DFT results

Within DFT (r2SCAN), Fe₁₁Ir₅ (P4/mmm) is found to have a largest atomic moment of 3.19 μB, a magnetisation of 2.11 T, a size of the spin polarisation at Fermi level of 43 % and a lead of parallel spins over the best other order of 86 meV per magnetic atom.

CsW2O6 (Fd-3m) was studied in DFT (r2SCAN), where its largest atomic moment equals 0.23 μB, its magnetisation equals 0.08 T, its size of the spin polarisation at Fermi level equals 100 % and its lead of parallel spins over the best other order equals 11 meV per magnetic atom.

Within DFT (r2SCAN), Cu₆ZrO₈ (Fm-3m) is found to have a largest atomic moment of 0.56 μB, a magnetisation of 0.00 T and a lead of parallel spins over the best other order of -80 meV per magnetic atom.

Mo₃MnB₄ (Pm) was studied in DFT (r2SCAN), where its largest atomic moment equals 2.91 μB, its magnetisation equals 0.00 T, its size of the spin polarisation at Fermi level equals 0.00 % and its lead of parallel spins over the best other order equals -80 meV per magnetic atom.